When cubic Pd₂₄Co₇As (space group Pm3̄m) is calculated with r²SCAN, the magnetic moment is 0.69 μB per atom. We ran r2SCAN+rVV10 on trigonal In₂ZnTeS₃ (space group P3m1) (orbitals: In S Te Zn) and found that its computed isolated monolayer bandgap is 0.00 eV.